- ZnCPN (Fdd2): DFT (PBEsol) (remark: doubtful: the cell and its end members may not have kept one structure) energy of mixing from ZnCN2 and ZnCP2 in the I-42d structure 15.10 meV/atom